First-principles data

compound & space group & system & method & result \\
\hline
Ta$_{4}$MoFe & Cmmm & - & r²SCAN & maximum local moment m$_{max}$ 1.63 Bohr magnetons; saturation magnetic polarisation J$_{s}$ 0.00 T; abs((N_↑ − N_↓)/(N_↑ + N_↓)) at E$_{F}$ 0.00 %; lowest energy among non-FM spin configurations, referenced to FM -18 meV per magnetic atom \\
Ba$_{2}$Y$_{2}$Zn$_{8}$O$_{13}$ & Cm & - & r²SCAN & density ρ 5.53 g/cc; decomposition energy ΔE$_{d}$ (compound minus competing phases) 45 meV atom⁻¹; cohesive energy (E$_{coh}$) 4.68 eV per atom \\
Ta$_{6}$Nb & R$\bar{3}$ & (14$\bar{5}$0) surface & r2SCAN+rVV10 & workfunction 4.91 eV \\
BaSiO$_{3}$ & C2/c & - & r²SCAN & volume per atom 17.1 Å³ per atom \\
SrMgAu & Pnma & - & r²SCAN & density ρ 6.52 g/cc; decomposition energy ΔE$_{d}$ (compound minus competing phases) -22 meV atom⁻¹; cohesive energy (E$_{coh}$) 2.93 eV per atom; density of states at the Fermi level 0.57 per eV per atom \\
Ta$_{3}$Pd & Pm$\bar{3}$n & (221) surface & r²SCAN & γ$_{surf}$ 2.74 J m⁻² \\
HgZn7Sn8As16 & I-4 & (112) surface & r²SCAN & γ$_{surf}$ 0.69 J m⁻² \\
Ag2SnCl6 & R-3 & - & r2SCAN+rVV10 & magnetic moment per atom 0.00 μB per atom \\